Computed values

formula  theory  Ea from the adsorbed reactant [eV]
the reaction cyclo[C(CH3)(O)CHCHCHCHCH]* → PhMe* + O* on Mo(110)  RPBE//rev-vdW-DF2  0.21